crystal; space group; system; method; remark; result; measured
rhombohedral B₃Al₅As₃Sb₅; R3m; -; DFT-LDA; doubtful: it includes the strain energy of another functional's geometry; formation energy 0.1 eV per atom; -
orthorhombic ZrPtCoSi₂; F222; -; DFT (PBEsol); -; volume 14 Å³ per atom; -
rhombohedral CrRbSe₂; R3̄m; udud magnetic order; PBEsol+SOC; -; "largest spin moment on one atom 2.877 μB; largest orbital moment on one atom, in size 0.002 μB; energy relative to the parallel start 69.81 meV per Cr atom"; -
monoclinic Sn₂VS₄Se₂; Cm; ferromagnetic; r²SCAN+D3(BJ); -; "density of states within about 0.4 eV of the Fermi level 0.275 states/eV per atom; spin polarisation near the Fermi level 68.64 %; largest spin moment on one atom 1.181 μB"; -
trigonal W₂ScNaO₈; P3̄m1; -; DFT (PBEsol); -; "shear modulus (Hill average) 13.85 GPa; Young's modulus (Hill average) 37.59 GPa; elastic constant C11 104.1 GPa; elastic constant C12 58.21 GPa; elastic constant C13 21.87 GPa"; -
tetragonal NiHf₄As; P4/mcc; -; DFT-LDA; -; density of states within about 0.4 eV of the Fermi level 0.883 states/eV per atom; -
rhombohedral SnSc₂CdO₆; R3; uniaxially strained by +0.5% along [0001]; r2SCAN meta-GGA; -; volume 12 Å³ per atom; -
rhombohedral VMgN₂; R3̄m; ferromagnetic; HSE06 hybrid DFT; doubtful: it includes the strain energy of another functional's geometry; formation energy -1.1 eV per atom; -
TiMoRu2; P4/mmm; -0.8% biaxial strain in the (100) plane; r2SCAN meta-GGA; doubtful: the average over energy may be far from the value at the Fermi level itself, and can even change the other way; density of states within about 0.2 eV of the Fermi level 0.696 states/eV per atom; -
orthorhombic WTi₃N₆; Cmc2₁; -; DFT (PBEsol); -; hole mass (harmonic mean over directions) 1.167 m_e; -
tetragonal Sn₂Co; I4/mcm; uniaxially strained by -0.75% along [001]; r2SCAN meta-GGA; -; "lattice constant a 6.325 Å; lattice constant c 5.391 Å; density 9.127 g/cm³; mean distance to the nearest neighbour 2.709 Å; shortest distance from Co to its first shell of neighbours 2.696 Å; longest distance from Co to its first shell of neighbours 2.715 Å"; unstrained Sn2Co (tetragonal, I4/mcm): a = 6.361, c = 5.45 Å
orthorhombic RuP; Immm; -; r²SCAN+SOC; -; volume 14 Å³ per atom; -